Simulation summary

Compound  Space group  Method  Result
BaRh2Al3  #63  r2SCAN  average Bader charge of Ba 1.12 e; average Bader charge of Rh -2.60 e; average Bader charge of Al 1.36 e
Gd2YCuAl3Si2  Amm2  r2SCAN  average Bader charge of Gd 1.36 e; average Bader charge of Y 1.56 e; average Bader charge of Cu -1.64 e; average Bader charge of Al 0.56 e; average Bader charge of Si -2.16 e
Ca2AlTiO5  #9  r²SCAN+U  average Bader charge of Ca 1.58 e; average Bader charge of Al 2.55 e; average Bader charge of Ti 2.02 e; average Bader charge of O -1.55 e
Zr3Co4Ga2  #12  r2SCAN  average Bader charge of Zr 1.45 e; average Bader charge of Co -0.93 e; average Bader charge of Ga -0.31 e
Sc6CoTe2  #189  r2SCAN  average Bader charge of Sc 1.18 e; average Bader charge of Co -3.34 e; average Bader charge of Te -1.88 e
RbHgInCl4  #11  r²SCAN+rVV10  average Bader charge of Rb 0.88 e; average Bader charge of Hg 0.02 e; average Bader charge of In 1.65 e; average Bader charge of Cl -0.64 e
Zr2NiGeSi  #12  r2SCAN  average Bader charge of Zr 1.44 e; average Bader charge of Ni -0.76 e; average Bader charge of Ge -0.75 e; average Bader charge of Si -1.37 e
TaCoNiZn  #216  r2SCAN  average Bader charge of Ta 1.16 e; average Bader charge of Co -0.50 e; average Bader charge of Ni -0.70 e; average Bader charge of Zn 0.04 e
Hf2NiSi2  #12  r2SCAN  average Bader charge of Hf 1.48 e; average Bader charge of Ni -0.92 e; average Bader charge of Si -1.02 e
Y2Cu2Au  #12  r2SCAN  average Bader charge of Y 1.64 e; average Bader charge of Cu -0.91 e; average Bader charge of Au -1.47 e
Sr2NiSi3  #25  r2SCAN  average Bader charge of Sr 1.36 e; average Bader charge of Ni -0.81 e; average Bader charge of Si -0.64 e
SnPO4  #12  r2SCAN  average Bader charge of Sn 2.18 e; average Bader charge of P 3.88 e; average Bader charge of O -1.51 e
Fr3BAs2  C2/c  r²SCAN+rVV10  average Bader charge of Fr 0.73 e; average Bader charge of B -0.27 e; average Bader charge of As -0.97 e
SrCaBiAmO6  #2  r2SCAN  average Bader charge of Sr 1.61 e; average Bader charge of Ca 1.61 e; average Bader charge of Bi 1.98 e; average Bader charge of Am 2.37 e; average Bader charge of O -1.26 e
Mg6AuSn  P4/mmm  r2SCAN  average Bader charge of Mg 1.28 e; average Bader charge of Au -4.53 e; average Bader charge of Sn -3.16 e
IrZn4  #87  r2SCAN  average Bader charge of Ir -1.14 e; average Bader charge of Zn 0.29 e
AgIn5  #123  r2SCAN  average Bader charge of Ag -0.29 e; average Bader charge of In 0.06 e
Ba5In4Sb6  #59  r²SCAN+rVV10  average Bader charge of Ba 1.30 e; average Bader charge of In 0.20 e; average Bader charge of Sb -1.22 e
Ag2MnSbSe4  #31  r²SCAN+rVV10  average Bader charge of Ag 0.33 e; average Bader charge of Mn 1.10 e; average Bader charge of Sb 1.04 e; average Bader charge of Se -0.70 e
C20H15FN2O2  #2  r²SCAN+rVV10  average Bader charge of C 0.18 e; average Bader charge of H 0.06 e; average Bader charge of O -1.15 e; average Bader charge of N -0.79 e; average Bader charge of F -0.69 e
Sr3Ta2O2N4  #139  r2SCAN  average Bader charge of Sr 1.53 e; average Bader charge of Ta 2.53 e; average Bader charge of O -1.36 e; average Bader charge of N -1.73 e
Ac(BH4)3  #226  r2SCAN  average Bader charge of Ac 2.25 e; average Bader charge of B 1.80 e; average Bader charge of H -0.64 e
HfIrPdIn  #216  r2SCAN  average Bader charge of Hf 1.80 e; average Bader charge of Ir -1.61 e; average Bader charge of Pd -0.77 e; average Bader charge of In 0.57 e
Mg2TeSe  #160  r²SCAN+rVV10  average Bader charge of Mg 1.63 e; average Bader charge of Te -1.60 e; average Bader charge of Se -1.66 e
NiRu2Ga3  #65  r2SCAN  average Bader charge of Ni -0.24 e; average Bader charge of Ru -0.66 e; average Bader charge of Ga 0.52 e
Mg4PdAg  #216  r2SCAN  average Bader charge of Mg 1.42 e; average Bader charge of Pd -3.26 e; average Bader charge of Ag -2.42 e
thorium nitride iodide  #129  r²SCAN+rVV10  average Bader charge of Th 2.41 e; average Bader charge of N -1.72 e; average Bader charge of I -0.69 e
NbRhP  Pnma  r2SCAN  average Bader charge of Nb 1.29 e; average Bader charge of Rh -0.49 e; average Bader charge of P -0.81 e
Sr3Al8  #71  r2SCAN  average Bader charge of Sr 1.33 e; average Bader charge of Al -0.50 e
BaFe2C2  #139  r2SCAN  average Bader charge of Ba 1.22 e; average Bader charge of Fe 0.71 e; average Bader charge of C -1.32 e
PaS3  P21/m  r²SCAN+rVV10  average Bader charge of Pa 2.28 e; average Bader charge of S -0.76 e
C16H40As2N2Se6  #2  r²SCAN+rVV10  average Bader charge of C 0.10 e; average Bader charge of H 0.04 e; average Bader charge of As 0.49 e; average Bader charge of N -0.99 e; average Bader charge of Se -0.41 e